Compound  Space group  System  Functional  Remark  Result
m-HfO₂  -  nearest-neighbor Si_{Hf}–Va_{O} pair, charge 0, on the O site with 3 Hf at 2.04 to 2.14 Å, atom: Hf with 6 O at 2.01 to 2.16 Å, 2.2 Å from the defect  r2SCAN ΔSCF  such values missed their lab check, which had only other elements; the frozen core may make Hf's shifts 10 to 20% too large  core-level Hf 4f binding-energy shift (relative to the perfect crystal) 0.21 eV; initial-state part of the Hf 4f shift (relative to the perfect crystal) 0.35 eV; final-state (screening) part of the Hf 4f shift (relative to the perfect crystal) -0.14 eV
monoclinic HfO2(001) on amorphous SiO2  -  Hf atom (bonded to 7 O at 1.93 to 2.63 Å and 1 H at 1.96 Å; bonded to the added H; 1.3 Å into the monoclinic HfO2 from the interface) at interstitial H (charge -1; 1.2 Å into the monoclinic HfO2 from the interface) in a stack  r2SCAN ΔSCF on HSE06 geometries  atoms' shifts narrowly missed their lab check; one small model of the interface; the frozen core made Hf's shifts 21% too large in test molecules  core-level Hf 4f binding-energy shift (relative to the mean line inside the monoclinic HfO2 without the defect) -0.73 eV
ordered Hf₀.₅Zr₀.₅O₂  Pc  Hᵢ defect, polar orthorhombic phase, Hf and Zr in alternate (001) planes, charge +1, atom: Hf with 7 O at 2.08 to 2.19 Å and 1 H at 2.46 Å, 2.5 Å from the defect  HSE06 ΔSCF on r2SCAN geometries  such values missed their lab check, which had only other elements; the frozen core may make Hf's shifts 10 to 20% too large  core-level Hf 4f binding-energy shift (relative to the perfect crystal) 0.26 eV
Hf0.5Zr0.5O2/SiO2 on Si(001)  -  Hf atom (bonded to 6 O at 1.97 to 2.38 Å; 3.5 Å into the amorphous Hf0.5Zr0.5O2 from the SiO2/Hf0.5Zr0.5O2 interface nearest the channel's lower face) in a stack  PBEsol ΔSCF on HSE06 geometries  atoms' shifts narrowly missed their lab check; one small model of the interface; a final state kept from drawing electrons into an empty level; the frozen core made Hf's shifts 21% too large in test molecules  core-level Hf 4f binding-energy shift (relative to the mean line inside the amorphous Hf0.5Zr0.5O2) 0.16 eV; initial-state part of the Hf 4f shift (relative to the mean line inside the amorphous Hf0.5Zr0.5O2) 0.16 eV; final-state (screening) part of the Hf 4f shift (relative to the mean line inside the amorphous Hf0.5Zr0.5O2) 0.00 eV
monoclinic HfO2(010) between TiN(001) electrodes with 3.7 more O per nm²  -  Hf atom (bonded to 6 O at 2.06 to 2.19 Å; 2.6 Å from the defect's centre; 2.9 Å into the monoclinic HfO2(010) from the electrode's outer plane) at interstitial H (2.2 Å into the monoclinic HfO2(010) from the electrode's outer plane) in a stack  LAK ΔSCF on r2SCAN geometries  atoms' shifts narrowly missed their lab check; one small model of the interface; a final state screened by an electron from the metal, up to 1 eV under the poorly screened one; the shift's zero is unsure by a few tenths of an eV; the frozen core made Hf's shifts 21% too large in test molecules  core-level Hf 4f binding-energy shift (relative to the mean line 3 to 5.5 Å from the metal in the monoclinic HfO2(010) without the defect) 0.22 eV
a-HfO₂/a-In₂O₃ stack  -  Hf atom (bonded to 6 O at 2.02 to 2.43 Å and 1 F at 2.09 Å; bonded to the added F; 0.7 Å into the amorphous HfO2 from the interface) at an O vacancy with added 2 F (charge 0; 0.8 Å into the amorphous In2O3 from the interface) in a stack  r2SCAN ΔSCF on HSE06 geometries  atoms' shifts narrowly missed their lab check; one small model of the interface; the frozen core made Hf's shifts 21% too large in test molecules  core-level Hf 4f binding-energy shift (relative to the same atom without the defect) 0.26 eV
HfO₂-on-silicon system with (001) substrate orientation  -  Hf atom (bonded to 5 O at 1.99 to 2.25 Å; 2.0 Å from the defect's centre; 2.7 Å into the amorphous HfO2 from the interface) at an O vacancy (charge 0; 4.2 Å into the amorphous HfO2 from the interface) in a stack  r2SCAN ΔSCF on HSE06 geometries  atoms' shifts narrowly missed their lab check; one small model of the interface; the frozen core made Hf's shifts 21% too large in test molecules  core-level Hf 4f binding-energy shift (relative to the mean line inside the amorphous HfO2 without the defect) -0.61 eV
monoclinic HfO2(010) between Pt(111) electrodes  -  Hf atom (bonded to 7 O at 2.05 to 2.22 Å; 5.3 Å into the monoclinic HfO2(010) from the electrode's outer plane) in a stack  LAK ΔSCF on r2SCAN geometries  atoms' shifts narrowly missed their lab check; one small model of the interface; the shift's zero is unsure by a few tenths of an eV; the frozen core made Hf's shifts 21% too large in test molecules  core-level Hf 4f binding-energy shift (relative to the mean line 3 to 5.5 Å from the metal in the monoclinic HfO2(010)) -0.17 eV
monoclinic HfO2(010) between Mo(110) electrodes with 5.6 more O per nm²  -  Hf atom (bonded to 6 O at 2.05 to 2.20 Å and 1 Mo at 3.52 Å; 2.7 Å into the monoclinic HfO2(010) from the electrode's outer plane) in a stack  LAK ΔSCF on r2SCAN geometries  atoms' shifts narrowly missed their lab check; one small model of the interface; a final state screened by an electron from the metal, up to 1 eV under the poorly screened one; the shift's zero is unsure by a few tenths of an eV; the frozen core made Hf's shifts 21% too large in test molecules  core-level Hf 4f binding-energy shift (relative to the mean line 3 to 5.5 Å from the metal in the monoclinic HfO2(010)) -0.53 eV